Calculated properties

Task: estimate the GFN1-xTB (tight binding) result for SiSn (Cm) (-1% biaxial strain parallel to (001)).
Answer: energy relative to the unstrained cell 1.631 meV/atom and mean in-plane stress, positive in tension -0.953 GPa